Calculations on HCl-adsorbed bixbyite In2O3(111) (6.8 HCl/nm², initially bare) (1.78 nm² surface cell) with r2SCAN+rVV10 (remark: a rebuilt layer, which a real surface needn't reach) yield an average Bader atomic charge before the modification, for lifted surface In bonded to 4 of the added Cl of 1.90 e, a post-modification mean Bader charge, lifted surface In bonded to 4 added Cl of 1.72 e, an In–O bond length before modification, averaged over the intact back bonds of raised surface In bonded to 4 added Cl of 2.151 Å and a mean d(In–O) of intact back bonds after modification (lifted surface In bearing 4 added Cl) of 2.105 Å.